According to r²SCAN, hydrogen in an interstitial position ($\mathrm{H_{i}}$) in NiSi$_{2}$ (nickel disilicide) (Fm$\bar{3}$m) (alternative low-energy site, H coordinated by 1 Ni, 1.57 Å from the nearest ideal Ni position) has a H vibrational energy ħω (lowest of three modes, frozen host lattice) of 40 meV, a H LVM energy (middle of 3 modes, fixed host) of 40 meV and a highest vibrational mode energy ħω of H (host atoms fixed) of 232 meV.
According to r²SCAN, hydrogen in an interstitial position ($\mathrm{H_{i}}$) in Ta (tantalum) (P4$_{2}$/mnm) (H at its preferred site, with 4 Ta in its coordination shell) has a H vibrational energy ħω (lowest of three modes, frozen host lattice) of 132 meV, a H LVM energy (middle of 3 modes, fixed host) of 157 meV and a highest vibrational mode energy ħω of H (host atoms fixed) of 167 meV.